First-principles data

When tetragonal Ge1 Hg1 Na2 S4 (space group I-4, #82) is calculated with r²SCAN, the formation energy is -0.8 eV/atom. We ran r²SCAN on orthorhombic La1 Lu2 N1 O3 (space group Pnma, #62) and found that its formation energy is -3.1 eV/atom. We ran r²SCAN on tetragonal Ga1 Na1 Se2 (space group I-42d, #122) and found that its formation energy is -1.0 eV/atom. When orthorhombic B1 Ni1 V1 (space group Pnma, #62) is calculated with r²SCAN, the formation energy is -0.6 eV/atom. When rhombohedral Cs1 Pt2 Se3 (space group R-3m, #166) is calculated with r²SCAN+rVV10, the formation energy is -0.8 eV/atom. When CuGa15As15At (space group Cm) is calculated with r²SCANh, the formation energy is -0.4 eV/atom. We ran r²SCAN on SrCuRhS3 (space group P-31m) and found that its formation energy is -1.1 eV/atom. When Ni3CoO6 (space group Ia-3) is calculated with r²SCAN, the formation energy is -1.1 eV/atom. When monoclinic As2 Ba1 Ir1 (space group C2/m, #12) is calculated with r²SCAN, the formation energy is -0.8 eV/atom. Experiment gives Al2 Te3 (phase not stated) a formation enthalpy of -76.2 kcal/mol, or -0.661 eV/atom (298 K, calorimetry). When monoclinic Al2 Te3 (space group Cc, #9) is calculated with r²SCAN+rVV10, the formation energy is -0.5 eV/atom. When rhombohedral Ca15 Ge1 In31 Li1 O64 (space group R3m, #160) is calculated with r²SCAN, the formation energy is -2.2 eV/atom. We ran r²SCAN on LiZr2Ta2C3O2 (space group P2/m) and found that its formation energy is -1.7 eV/atom. We ran r²SCAN on triclinic Cd1 I2 Se3 (space group P-1, #2) and found that its formation energy is -0.3 eV/atom. We ran r²SCAN+rVV10 on monoclinic Ac1 Nb1 O4 (space group P21/c, #14) and found that its formation energy is -3.4 eV/atom. In the lab, Ag1 F2 (Pbca) shows a formation enthalpy of -354 kJ/mol, or -1.22 eV/atom (298.15 K). We ran r²SCAN on tetragonal Ag1 F2 (space group I4/mcm, #140) and found that its formation energy is -1.3 eV/atom. We ran r²SCAN on rhombohedral Li8 O6 Th1 (space group R-3, #148) and found that its formation energy is -2.4 eV/atom. When cubic Lu3 O12 Sb5 (space group I-43m, #217) is calculated with r²SCAN, the formation energy is -2.4 eV/atom. When tetragonal K2 O4 Re1 (space group I4/mmm, #139) is calculated with r²SCAN, the formation energy is -1.9 eV/atom. We ran r²SCAN+rVV10 on monoclinic In23 Mo1 S6 Se30 (space group Cm, #8) and found that its formation energy is -0.6 eV/atom. When Pr4O5 (space group I4/m) is calculated with r²SCAN, the formation energy is -3.1 eV/atom. We ran r²SCAN on tetragonal O4 Rb4 Si1 (space group I-4, #82) (no spin) and found that its formation energy is -2.1 eV/atom. When Cu24As7PoS31Cl (space group Cm) is calculated with r²SCANh, the formation energy is -0.3 eV/atom. We ran r²SCAN on Fe2RhAl2 (space group I4/mmm) and found that its formation energy is -0.6 eV/atom. When SrZn15S16 (space group Pm) is calculated with r²SCANh, the formation energy is -1.1 eV/atom. When tetragonal Cs1 La2 O12 Th2 Ti2 Tl1 (space group P4mm, #99) is calculated with r²SCAN, the formation energy is -3.4 eV/atom. When tetragonal F3 K3 Nb1 O3 Tl1 (space group I4mm, #107) is calculated with r²SCAN+rVV10, the formation energy is -2.7 eV/atom. As measured, FeSi (P213) has a formation enthalpy of -76.9 kJ/mol (298 K). When FeSi (space group C2/m) is calculated with r²SCAN, the formation energy is -0.2 eV/atom. When tetragonal Ca1 Hf1 N2 (space group P4/nmm, #129) is calculated with r²SCAN, the formation energy is -1.6 eV/atom. When Ba2MgTeS2 (space group Pnma) is calculated with r²SCAN+rVV10, the formation energy is -2.0 eV/atom. We ran r²SCAN on monoclinic Hf2 N2 Pb2 Sc1 (space group P2/m, #10) and found that its formation energy is -1.1 eV/atom. When Fe13Co3 (space group P4/mmm) is calculated with r²SCAN, the formation energy is -0.1 eV/atom. When triclinic Ca8 Cs1 Ga9 O42 Si6 Ta2 Te1 (space group P1, #1) is calculated with r²SCANh, the formation energy is -2.8 eV/atom.